DFT results

formula & symmetry & system & functional & near-Fermi-level density of states (DOS, window half-width ≈ 0.2 eV) [states/eV per atom] & mean Fermi speed [10⁵ m/s] \\
\hline
rhombohedral ZnCuBa₂ & R3m & external pressure of 1.5 GPa & WC & 0.840 & 3.938 \\